First-principles data

[GGA-PBEsol] P, sheet, +1.6% uniaxial strain along a shortest lattice vector, other dimensions held: frequency of the lowest Γ-point optical mode (negative values denote imaginary frequencies) = 117.1 cm⁻¹
[r²SCAN] tetragonal barium triselenide [P4̄2₁m], +2.25% biaxial strain in the (001) plane, other dimensions held: ΔE vs. the undeformed cell = 7.257 meV/atom, mean biaxial stress (tension positive) = 1.773 GPa
[GGA-PBEsol] trigonal TaHf₂C₂Si [P3m1]: N(E) within ~0.4 eV of EF = 0.316 states/eV per atom
[PBE+D4] tetragonal Cs₂Rb₂Cl₃Br [P4mm], +1.6% biaxial strain in the (100) plane, other dimensions held: calculated bandgap = 4.48 eV
[SevenNet-0 (machine-learned potential)] rhombohedral LuScPCl [R3m]: enthalpy of formation = -1.55 eV per atom
[GGA-PBE] tetragonal SrCu₂O₂ [I4₁/amd], +1.6% biaxial strain in the (001) plane, other dimensions held: average nearest-neighbor distance = 1.986 Å, minimum first-shell distance around Cu = 1.862 Å, maximum first-shell bond length around copper = 1.862 Å
[GGA-PBEsol] monoclinic CdPb₂Te₃ [C2]: enthalpy of formation = -0.31 eV per atom
[PET-OMat-S (machine-learned potential)] orthorhombic Ti₂TaVSi₄ [Pmm2]: frequency of the lowest Γ-point optical mode (negative values denote imaginary frequencies) = 38.84 cm⁻¹